compound  symmetry  system  theory  remark  result
Cu₂CdGeS₃Se  Cm  Na atom occupying a Cd lattice site, 1 in every 4 substituted  r2SCAN meta-GGA  -  lattice constant a 7.904 angstrom; length of lattice vector b 7.953 angstrom; lattice parameter c 6.524 angstrom; ⟨d⟩ from the doped site to its 4 NNs 2.663 angstrom; atomic volume change ΔΩ/Ω0 0.263 %
Ti5Mo3C2N2  C2  neutral N vacancy, 36-atom cell  DFT (PBEsol)  -  D(E) averaged from about 0.4 eV below to about 0.4 eV above EF 0.685 states/eV per atom
Ti2Pt  I4/mmm  -  PBEsol+DMFT  -  largest screened d-shell local moment in the paramagnetic phase 0.059 Bohr magnetons; largest instantaneous d-shell magnetic moment 1.632 Bohr magnetons
(110) Ti₂V₂Mn surface  I4/mmm  8.5 Å slab  HISS  -  D(E) averaged from about 0.2 eV below to about 0.2 eV above EF 0.819 states/eV per atom
KLi₂As  Pmmn  -  PET-MAD-S 1.6 (machine-learned potential)  -  volume 23.0 A^3/atom
Ag₅Cu  P3̄m1  -  SevenNet-0 (machine-learned potential)  -  K0 94 GPa
RbInP  C2/m  -  DFT (PBEsol)  -  K0 29 GPa
Fe₄GaAl₅  P4/mmm  -  DFT (PBEsol)  -  lattice constant a 2.915 angstrom; lattice parameter c 14.41 angstrom
(100) CsAgCdTe₂ surface  I4̄m2  4.6 Å slab  N12-SX  -  theoretical energy band gap 1.92 eV
(010) CaAu₂Zn₅ surface  Immm  11.1 Å slab  HISS  doubtful: it includes the strain energy of another functional's geometry  surface formation energy 0.91 J m⁻²
Hf₂PdCu₂  P4/mbm  Ni atom occupying a Pd lattice site, 1 in every 6 substituted  optB86b-vdW  -  D(E) averaged from about 0.4 eV below to about 0.4 eV above EF 0.805 states/eV per atom
(010) Au₆Ag₅Sn surface  C2/m  13.1 Å slab  r2SCAN meta-GGA  -  work function Φ 4.48 eV